{"compound": "Ba3Pt8Cu", "space_group": "R3m", "method": "r2SCAN meta-GGA", "bare Drude plasma energy [eV]": 3.78, "lowest unscreened intraband plasma energy over electric-field directions [eV]": 3.67, "energy of the lowest plasmon mode [eV]": 11.58, "localized surface plasmon resonance quality factor −ε1/ε2 at 633 nm": 0.06, "solar absorptance of an opaque sample [%]": 45, "visible transmittance T_vis at a film thickness of 10 nm [%]": 25}
{"compound": "AlHf₄C₂Sb", "space_group": "P-6m2", "method": "r2SCAN meta-GGA", "remark": "metallic, and in good metals electrons carry most of the heat", "bulk/shear modulus ratio": 1.62, "longitudinal wave speed cL [km s⁻¹]": 4.95, "shear sound velocity [km s⁻¹]": 2.88, "mean sound velocity vm [km s⁻¹]": 3.19, "Debye temperature [K]": 370, "lower limit of lattice thermal conductivity [W/mK]": 0.90}
{"compound": "Sc₆AlAs₂ (scandium aluminum arsenide)", "space_group": "P-62m", "method": "r2SCAN meta-GGA", "absorption cross section per unit volume of a small sphere in water from 400 to 700 nm [μm²/μm³]": 18, "absorption cross section per unit volume of a small sphere in water from 700 to 1350 nm [μm²/μm³]": 4.9}
{"compound": "Li₃CdSi (lithium cadmium silicide)", "space_group": "Cmcm", "method": "r2SCAN meta-GGA", "wavelength of the dip in R(λ) [nm]": 680, "reflectivity at the dip [%]": 27}